Simulation summary

compound; system; theory; remark; result
amorphous InGaZnO4 (cooled at 270 K/ps); "O atom (neighbours Zn at 1.87 Å (which has 4 O), Zn at 1.94 Å (5 O), Zn at 2.01 Å (5 O), Ga at 2.06 Å (4 O); 3.72 Å from the defect) at interstitial H (charge -1; as H on metal; nearest metals Ga at 1.7 Å, In at 2.3 Å, Ga at 2.5 Å, Ga at 2.6 Å and Zn at 3.1 Å)"; HSE06 ΔSCF on r²SCAN geometries; "not checked against measurements; a learned potential made the glass; usually not the lowest form at this charge; without the cell's charged background, about 0.2 eV higher per unit of positive charge"; core-electron binding energy shift ΔCEBE of O 1s from the O mean in the defect-free film -0.16 eV
alpha-quartz SiO2; vacancy on the Si sublattice neighboring the H interstitial, charge -1, atom: O with 1 Si at 1.56 Å, 1.4 Å from the defect; HSE06 ΔSCF on r²SCAN geometries; such values missed their lab check; O 1s core-level binding energy shift from the defect-free crystal -3.95 eV